Simulation summary

the (20-1) Zr3Hf4N8 surface [#12] was studied in r²SCAN, where its ΔE_ads of undissociated CH4 at the r²SCAN level equals -0.18 eV.

the (101) NiNbB2 surface [#62] (ISPIN = 1) was studied in r²SCAN, where its vacuum work function equals 4.42 eV.

the (30-31) Hg3Gd surface [#194] was studied in r²SCAN, where its surface energy equals 0.74 J/m^2.

Within r2SCAN+rVV10, Sn2Te2Se [#62] is found to have a net spin moment of 0.00 Bohr magnetons per atom.

Within G0W0@r2SCAN, olivine ScLiGeO4 is found to have a one-shot GW band gap of 6.94 eV.

TaCu3Te2Se2 [#35] was studied in r2SCAN+rVV10, where its ρ equals 6.80 g/cm³, its E_compound − E_competing phases equals 2 meV per atom and its energy of cohesion equals 4.30 eV per atom.

Co14FeMn [#65] was studied in r²SCAN, where its net spin moment equals 2.07 Bohr magnetons per atom.

Within r2SCAN+rVV10, HfLi2Cs2Se4 [#21] is found to have a net spin moment of 0.00 Bohr magnetons per atom.

ZnCd2Te3 [#9] was studied in HSE06 with spin-orbit coupling where it matters, averaged at 300 K, over all directions, where its average hole effective mass (HSE06) equals 0.53 m_0.

RuHg3Mg8S12 [#1] was studied in HSEsol, where its volume equals 22.9 Å³/atom.

the (001) SnGeO4 surface [#14] was studied in r²SCAN, where its surface energy equals 1.25 J/m^2.

Within r2SCANh, Ag24BiO32P7 [#197] is found to have a net spin moment of 0.00 Bohr magnetons per atom.

Within r²SCAN, V5CdK4O15Cl [#75] is found to have an enthalpy of formation of -2.46 eV per atom.

Within an optimally tuned hybrid with spin-orbit coupling, Cu2Ba2O3 [#12] is found to have a theoretical bandgap of 4.34 eV.

Within r2SCAN+rVV10, the (010) AlScY surface [#63] is found to have a surface energy of 1.33 J/m^2.

CuAu2SbS4 [I-42m] was studied in HSE06, where its ρ equals 6.60 g/cm³ and its E_compound − E_competing phases equals 171 meV per atom.